## Cm3ReN6 (Cmc21)
r2SCAN results
Re–N nearest-neighbor distance: 1.81 angstrom
Cm–N nearest-neighbor distance: 2.24 angstrom

## Li5PuO6 (C2/m)
r2SCAN results
Pu–O nearest-neighbor distance: 1.96 angstrom
Li–O nearest-neighbor distance: 2.09 angstrom

## SrSbS2I (No. 11)
r²SCAN+rVV10 results
Sb–S nearest-neighbor distance: 2.42 angstrom
Sr–S nearest-neighbor distance: 2.92 angstrom
Sr–I nearest-neighbor distance: 3.25 angstrom

## K3V5S10 (No. 1)
r2SCAN results
V–S nearest-neighbor distance: 2.31 angstrom
K–S nearest-neighbor distance: 3.04 angstrom

## Cs2ZrCl8 (C2/m)
r²SCAN+rVV10 results
nearest-neighbour spacing d(Cl–Cl): 2.03 angstrom
Zr–Cl nearest-neighbor distance: 2.45 angstrom
Cs–Cl nearest-neighbor distance: 3.44 angstrom

## LaRh2Sb (No. 62)
r2SCAN results
Rh–Sb nearest-neighbor distance: 2.63 angstrom
La–Rh nearest-neighbor distance: 3.00 angstrom

## Na3TbBi2S6 (C2/m)
r2SCAN results
Tb–S nearest-neighbor distance: 2.77 angstrom
Bi–S nearest-neighbor distance: 2.82 angstrom
Na–S nearest-neighbor distance: 2.91 angstrom

## Fr2Np2O7 (No. 12)
r²SCAN+U results
Np–O nearest-neighbor distance: 1.82 angstrom
Fr–O nearest-neighbor distance: 3.01 angstrom

## TiCuAu4 (No. 47)
r2SCAN results
Cu–Au nearest-neighbor distance: 2.74 angstrom
Ti–Au nearest-neighbor distance: 2.78 angstrom

## Au6Zn5Ga (No. 65)
r2SCAN results
Au–Zn nearest-neighbor distance: 2.71 angstrom
Au–Ga nearest-neighbor distance: 2.73 angstrom

## Ca3NiZn3 (No. 12)
r2SCAN results
Ni–Zn nearest-neighbor distance: 2.43 angstrom
nearest-neighbour spacing d(Zn–Zn): 2.58 angstrom
Ca–Zn nearest-neighbor distance: 2.99 angstrom
Ca–Ni nearest-neighbor distance: 3.04 angstrom

## Ba2MnPuO6 (Fm-3m)
r²SCAN+U results
Mn–O nearest-neighbor distance: 2.09 angstrom
Pu–O nearest-neighbor distance: 2.10 angstrom
Ba–O nearest-neighbor distance: 2.96 angstrom

## Sc6NS5 (No. 12)
r2SCAN results
Sc–N nearest-neighbor distance: 2.29 angstrom
Sc–S nearest-neighbor distance: 2.57 angstrom

## CaH2At2 (C2/m)
r²SCAN+rVV10 results
nearest-neighbour spacing d(H–H): 0.74 angstrom
Ca–At nearest-neighbor distance: 3.23 angstrom

## Bi2CuF12 (No. 2)
r²SCAN+U+rVV10 results
Cu–F nearest-neighbor distance: 1.90 angstrom
Bi–F nearest-neighbor distance: 1.96 angstrom

## Na2TiSi4O11 (No. 87)
r2SCAN results
Si–O nearest-neighbor distance: 1.59 angstrom
Ti–O nearest-neighbor distance: 1.90 angstrom
Na–O nearest-neighbor distance: 2.36 angstrom

## Na2Tl2P2Se6 (No. 12)
r²SCAN+rVV10 results
P–Se nearest-neighbor distance: 2.18 angstrom
Na–Se nearest-neighbor distance: 2.87 angstrom
Tl–Se nearest-neighbor distance: 3.24 angstrom

## Cu5Ga2Al (No. 139)
r2SCAN results
Cu–Al nearest-neighbor distance: 2.58 angstrom
nearest-neighbour spacing d(Cu–Cu): 2.58 angstrom
Cu–Ga nearest-neighbor distance: 2.60 angstrom

## orthorhombic yttrium cobaltite
r²SCAN+U results
Co–O nearest-neighbor distance: 1.91 angstrom
Y–O nearest-neighbor distance: 2.23 angstrom

## Ag3Cd4F12 (No. 204)
r2SCAN results
Cd–F nearest-neighbor distance: 2.23 angstrom
Ag–F nearest-neighbor distance: 2.26 angstrom

## AlCr2VO6 (No. 146)
r²SCAN+U results
Al–O nearest-neighbor distance: 1.86 angstrom
Cr–O nearest-neighbor distance: 1.96 angstrom
V–O nearest-neighbor distance: 1.97 angstrom

## La2RhBi4 (No. 115)
r²SCAN+rVV10 results
Rh–Bi nearest-neighbor distance: 2.67 angstrom
La–Rh nearest-neighbor distance: 3.23 angstrom
nearest-neighbour spacing d(Bi–Bi): 3.27 angstrom

## SrNbSi2O7 (No. 5)
r2SCAN results
Si–O nearest-neighbor distance: 1.60 angstrom
Nb–O nearest-neighbor distance: 1.96 angstrom
Sr–O nearest-neighbor distance: 2.40 angstrom

## Sc5As2P2 (No. 64)
r2SCAN results
Sc–P nearest-neighbor distance: 2.66 angstrom
Sc–As nearest-neighbor distance: 2.69 angstrom

## Fe4Co2GeSi (No. 115)
r2SCAN results
Co–Si nearest-neighbor distance: 2.42 angstrom
Fe–Co nearest-neighbor distance: 2.42 angstrom
nearest-neighbour spacing d(Fe–Fe): 2.42 angstrom
Fe–Ge nearest-neighbor distance: 2.45 angstrom

## CuScF5 (No. 15)
r²SCAN+U results
Cu–F nearest-neighbor distance: 1.88 angstrom
Sc–F nearest-neighbor distance: 1.99 angstrom

## Rb2Pt3PuO12 (No. 166)
r2SCAN results
Pt–O nearest-neighbor distance: 1.95 angstrom
Pu–O nearest-neighbor distance: 1.99 angstrom
Rb–O nearest-neighbor distance: 3.00 angstrom

## C16H14CuI2N2O5 (No. 2)
r²SCAN+rVV10 results
H–O nearest-neighbor distance: 0.98 angstrom
H–C nearest-neighbor distance: 1.08 angstrom
C–O nearest-neighbor distance: 1.24 angstrom
N–C nearest-neighbor distance: 1.32 angstrom
nearest-neighbour spacing d(C–C): 1.36 angstrom
Cu–O nearest-neighbor distance: 1.95 angstrom

## Y4Pd3Ag (Pmm2)
r2SCAN results
Y–Pd nearest-neighbor distance: 2.85 angstrom
Pd–Ag nearest-neighbor distance: 2.90 angstrom

## Ca2TmPaO6 (No. 146)
r2SCAN results
Pa–O nearest-neighbor distance: 2.17 angstrom
Tm–O nearest-neighbor distance: 2.20 angstrom
Ca–O nearest-neighbor distance: 2.33 angstrom

## Sr6N3H2I (No. 164)
r2SCAN results
Sr–N nearest-neighbor distance: 2.61 angstrom
Sr–H nearest-neighbor distance: 2.86 angstrom
Sr–I nearest-neighbor distance: 3.44 angstrom

## Rb2TcI4Cl2 (No. 12)
r²SCAN+rVV10 results
Tc–Cl nearest-neighbor distance: 2.36 angstrom
Tc–I nearest-neighbor distance: 2.75 angstrom
Rb–Cl nearest-neighbor distance: 3.35 angstrom